{"formula": "[Ag(C₂O₄)(H₂O)₂]− in water", "case": "roughly tetrahedral, singlet, ligand bound by 2 carboxyl O; ligand, in any protonation state: oxalate", "xc": "B3LYP-D4/C-PCM with no outer waters", "shortest Ag–ligand bond distance among the carboxyl O donors [Å]": 2.341, "length of the longest silver–carboxyl oxygen bond [Å]": 2.355, "d_min(Ag–OH2) [Å]": 2.326, "d_max(Ag–OH2) [Å]": 2.573}